Computed values

Task: estimate the optB88-vdW//rev-vdW-DF2 result for the elementary step CHCHCCHCHCHCCH* + * → CHCCHCHCHCCH* + CH* on Rh(100) (remark: not checked against measurements).
Answer: reaction energy (each species adsorbed separately) -0.45 eV

Task: estimate the rev-vdW-DF2 result for the reaction Mo(NH2)(PF3)4* → Mo(NH)(PF3)4* + H* on Mo/N-terminated β-Mo2N(001) (remark: this method puts whole depositions too far uphill; a bond is so stretched that an adsorbate may be little more than its pieces).
Answer: reaction energy (each species adsorbed separately) -0.08 eV

Task: estimate the RPBE//rev-vdW-DF2 result for SiFN(CH₃)₂(a) → SiN(CH₃)₂(a) + F(a) on Ti₅Si₃(0001)-Si/Ti (remark: not checked against measurements; the program warned about an electronic state).
Answer: reaction energy (each species adsorbed separately) -0.54 eV

Q: What does r2SCAN+rVV10 give for the reaction Hf-O + H2 → Hf-H + H-O of one molecule with one Hf-O bond in Hf₂Si₂O₅N₂ in non-crystalline form (at one 1.96 Å bond picked for a low transition state, with the attacked Hf bonded to 4 O and 2 N, and the leaving O to 1 Si and 1 Hf at an angle of 131° to the bond) (remark: this method missed its lab check on reaction energies; a learned potential made the glass; other bonds change too; the search is unsure in glasses with a metal; the attacked bond doesn't fully break)?
A: The reaction energy (from the free gas and the empty glass, negative if favourable) is 0.81 eV.

Q: What does RPBE//rev-vdW-DF2 give for the reaction Si2H6* + F* → SiH3SiH2* + HF* on Mo/Si-terminated tetragonal MoSi2(110) (remark: not checked against measurements; an adsorbate has partly split)?
A: The reaction energy (each species adsorbed separately) is 0.62 eV.

Q: What does RPBE//rev-vdW-DF2 give for the reaction SiHCl₃* → SiHCl₂* + Cl* on Ni/Si-terminated NiSi(111) precovered with 6.9 Cl per nm² (lateral cell area: 1.16 nm²) (remark: not checked against measurements; the layer rearranges into a higher form than its reference, and a lower one may exist)?
A: The reaction energy (each species adsorbed separately) is 1.34 eV.

Task: estimate the r2SCAN+rVV10//rev-vdW-DF2 result for the reaction SiH3Cl* → SiH3* + Cl* on Si-terminated Mo3Si(110) precovered with 5.9 I per nm² (1.35 nm² cell) (remark: not checked against measurements; an adsorbed state may be short-lived).
Answer: reaction energy (each species adsorbed separately) 1.09 eV

Q: What does RPBE//rev-vdW-DF2 give for the dissociation of adsorbed WCl into adsorbed W and Cl on the Si-terminated (112) surface of tetragonal WSi₂ precovered with 12.1 Si per nm² (lateral cell area: 1.24 nm²) (remark: this method puts whole depositions too far uphill; the surface itself rearranges; the layer rearranges into a higher form than its reference, and a lower one may exist)?
A: The reaction energy (each species adsorbed separately) is -0.34 eV.

Q: What does rev-vdW-DF2 on r2SCAN+rVV10 geometries give for the reaction Sr-O + HF → Sr-F + H-O of one molecule with one Sr-O bond in SrTiO₃ in non-crystalline form (at one 2.55 Å bond chosen for a low-lying TS, where the attacked Sr has 6 O neighbors and the leaving O has 1 Ti and 3 Sr, at 93°, 100° and 143° to the bond) (remark: the same calculation in r2SCAN+rVV10 missed its lab check on reaction energies; a learned potential made the glass; other bonds change too; the search is unsure in glasses with a metal; the molecule falls apart with no barrier; the attacked bond doesn't fully break)?
A: The reaction energy (from the free gas and the empty glass, negative if favourable) is -1.52 eV.

Task: estimate the RPBE//rev-vdW-DF2 result for dissociation of adsorbed AlH(CH₃)₂ into Al(CH₃)₂* and H* on the Al/Sc-terminated (111) surface of Al₃Sc at a Cp precoverage of 3.0 nm⁻² (lateral cell area: 2.03 nm²) (remark: this method puts whole depositions too far uphill; the surface itself rearranges; may include a further rebuilding of the surface).
Answer: reaction energy (each species adsorbed separately) -0.14 eV

Task: estimate the r2SCAN+rVV10 result for the reaction O-H* + AlMe3 → O-AlMe2* + CH4 (first ligand exchange) on hydroxylated monoclinic HfO2(-111), with 2.3 terminal OH, 2.3 bridging OH and 2.3 H2O per nm² (1.31 nm² cell) (remark: not checked against measurements).
Answer: reaction energy (from the separated reactants to the separated products) -3.05 eV, reaction energy (from the separated reactants to the separated products, at the best site found) -3.28 eV, reaction energy (from the separated reactants to the adsorbed products, before desorption) -3.35 eV and desorption energy of the gaseous product 0.30 eV

Task: estimate the r2SCAN on r2SCAN+rVV10 geometries result for the reaction S-S + H2O → S-OH + H-S of one molecule with one S-S bond in amorphous GeS2 (at one 2.06 Å bond picked as typical, with the attacked S bonded to 1 S and 1 Ge, and the leaving S to 1 S and 1 Ge at an angle of 102° to the bond) (remark: the same calculation in r2SCAN+rVV10 missed its lab check on reaction energies; a learned potential made the glass).
Answer: reaction energy (from the free gas and the empty glass, negative if favourable) 0.83 eV

Task: estimate the HSE06-D3(BJ)//r2SCAN+rVV10 with a CCSD(T) cluster correction result for the reaction N-SiHCl2* + NH2 → N-SiCl2* + NH3 (hydrogen abstraction by a radical; following N-H* + SiHCl3 → N-SiHCl2* + HCl; the grafted Si is bonded to one NH of the surface) on (0001)-oriented beta-Si₃N₄ with surface concentrations of 6.0 NH₂/nm2 and 6.0 NH/nm2 (lateral cell size 1.50 nm²) (remark: not checked against measurements).
Answer: reaction energy (from the separated reactants to the separated products) -0.74 eV, reaction energy (from the separated reactants to the adsorbed products, before desorption) -0.98 eV and desorption energy of the gaseous product 0.23 eV

Q: What does RPBE//rev-vdW-DF2 give for SiH₂Br_ads → SiH₂_ads + Br_ads on silicon-terminated Mo₅Si₃(110) (remark: not checked against measurements)?
A: The reaction energy (each species adsorbed separately) is -0.12 eV.

Task: estimate the rev-vdW-DF2 result for the dissociation of adsorbed HCOOH into adsorbed CHOH and O on PF₃-precovered Ir(111) (2.9 PF₃ per nm²) (lateral cell area: 1.03 nm²) (remark: not checked against measurements).
Answer: reaction energy (each species adsorbed separately) 0.24 eV

Q: What does rev-vdW-DF2 give for the reaction CH3C* → CH3* + C* on Al/Cu-terminated η2-CuAl(001) (axes b < c < a) (remark: not checked against measurements)?
A: The reaction energy (each species adsorbed separately) is 0.24 eV.

Q: What does rev-vdW-DF2 give for cyclo[CCHCHCHCH]* ⟶ cyclo[CCCHCHCH]* + H* on Ni₂Al₃(10-11) with Al termination (remark: not checked against measurements)?
A: The reaction energy (each species adsorbed separately) is -0.36 eV.

Q: What does rev-vdW-DF2 give for the AlH(CH₃)₂* → AlH(CH₃)* + CH₃* step on a mixed Al/Co-terminated CoAl(110) slab carrying 3.3 co-adsorbed CH₂CHCH₂ per nm² (lateral cell area: 0.91 nm²) (remark: this method puts whole depositions too far uphill)?
A: The reaction energy (each species adsorbed separately) is -0.73 eV.

Task: estimate the r2SCAN+rVV10//rev-vdW-DF2 result for the reaction NiCl₂* → NiCl* + Cl* on Al/Ni-terminated NiAl(110) precovered with 7.5 Cl per nm² (lateral cell area: 0.94 nm²) (remark: this method puts whole depositions too far uphill; an adsorbed state may be short-lived).
Answer: reaction energy (each species adsorbed separately) -0.66 eV

Task: estimate the optB88-vdW//rev-vdW-DF2 result for the SiBrCl₂* → SiCl₂* + Br* elementary reaction on Si-terminated ZrSi₂ ((021) facet, axes c < a < b) (remark: not checked against measurements).
Answer: reaction energy (each species adsorbed separately) -0.69 eV

Task: estimate the r2SCAN+rVV10//rev-vdW-DF2 result for the reaction SiH3CH3* → CH3* + SiH3* on Si-terminated NbSi2(10-12) precovered with 5.2 I per nm² (1.53 nm² cell) (remark: not checked against measurements; the surface itself rearranges; an adsorbed state may be short-lived; the layer rearranges into a higher form than its reference, and a lower one may exist).
Answer: reaction energy (each species adsorbed separately) -0.65 eV

Task: estimate the optB88-vdW//rev-vdW-DF2 result for CH₂CHCHC* → CHCHCHC* + H*, Al/Cu-terminated θ-CuAl₂(101) (remark: not checked against measurements; the surface itself rearranges).
Answer: reaction energy (each species adsorbed separately) 0.26 eV

Task: estimate the r2SCAN+rVV10//rev-vdW-DF2 result for Cl loss from SiClN(CH₃)₂* to give SiN(CH₃)₂* and Cl* on the Si-terminated (210) facet of HfSi (axis convention b < c < a) (remark: not checked against measurements).
Answer: reaction energy (each species adsorbed separately) -0.26 eV

Q: What does rev-vdW-DF2//r2SCAN+rVV10 give for the etch step SOCl2(g) → Cl (on 1 Cu) + SOCl (on 3 Cu), with the surface's Cu-Cu and Cu-Cu formed, and Cu-Cu, Cu-Cu, Cu-Cu and Cu-Cu parted (SOCl2 breaking its S-Cl bond) on bare Cu2O(111) (1.24 nm² cell) (remark: not checked against measurements; the surface is metastable, as it has a lower form)?
A: The reaction energy (from the separated reactants to the product) is -2.02 eV.

Q: What does rev-vdW-DF2 give for the reaction TaCp(NH)* → TaCpN* + H* on N-terminated ε-TaN(10-11) (remark: this method puts whole depositions too far uphill)?
A: The reaction energy (each species adsorbed separately) is -0.71 eV.

Q: What does r2SCAN+rVV10 give for the etch step *RuCl2 + *Cl → RuCl3(g) (the Ru is an adatom, and takes Cl from the terrace) on Ru(10-10) bearing 1.1 terrace Cl per nm² (A = 0.92 nm² per surface cell) (remark: not checked against measurements; its electronic state is in doubt; r2SCAN+rVV10's magnetism here may be an artefact)?
A: The reaction energy (to the adsorbed products, before desorption) is 0.35 eV.

Task: estimate the r2SCAN+rVV10 result for the reaction O-H* + O-Mn(iPr-amd)* → (O)2Mn* + HiPr-amd (later ligand exchange; following O-H* + Mn(iPr-amd)2 → O-Mn(iPr-amd)* + HiPr-amd; the grafted Mn is bonded to one O and one OH of the surface; iPr-amd = N,N'-diisopropylacetamidinato) on amorphous SiO₂ with an areal OH density of 4.1 groups/nm² (lateral cell area of 1.45 nm²) (remark: not checked against measurements; one patch of a glass that a learned potential made).
Answer: reaction energy (to the separated products, at the best site found) 0.98 eV

Q: What does r2SCAN on r2SCAN+rVV10 geometries give for the reaction Ta-N + HBr → Ta-Br + H-N of one molecule with one Ta-N bond in Ta₃N₅ in non-crystalline form (typical-bond average, N = 3) (remark: the same calculation in r2SCAN+rVV10 missed its lab check on reaction energies; a learned potential made the glass; the search is unsure in glasses with a metal; many such bonds gave no path; at some sites the attacked bond doesn't fully break; the energy may include a settling of the glass; at some sites the energy may include a settling of the glass)?
A: The reaction energy (from the free gas and the empty glass, negative if favourable) is 2.71 eV.

Q: What does r2SCAN+rVV10//rev-vdW-DF2 give for the conversion of adsorbed H₂O and adsorbed iodine into adsorbed HI and adsorbed OH on Pt(111) (remark: not checked against measurements)?
A: The reaction energy (each species adsorbed separately) is 2.33 eV.

Task: estimate the rev-vdW-DF2 result for CH₃CC(a) → CH₂CC(a) + H(a) on RuAl(110)-Al/Ru (remark: not checked against measurements).
Answer: reaction energy (each species adsorbed separately) 0.13 eV

Q: What does r2SCAN+rVV10 give for the etch step (*Ge)GeF3 + F(g) → *Ge• + GeF4(g) (F• breaking the last Ge-Ge back bond) on Ge(111) with every top Ge atom bearing a single H (A = 1.25 nm² per surface cell) (remark: not checked against measurements; its electronic state is in doubt)?
A: The reaction energy (from the separated reactants to the separated products) is -2.31 eV.

Task: estimate the r2SCAN+rVV10//rev-vdW-DF2 result for the reaction step from WCl₅* and Si(CH₃)₃* to WCl₄* and SiCl(CH₃)₃* on the W(110) facet (remark: this method puts whole depositions too far uphill).
Answer: reaction energy (each species adsorbed separately) 0.85 eV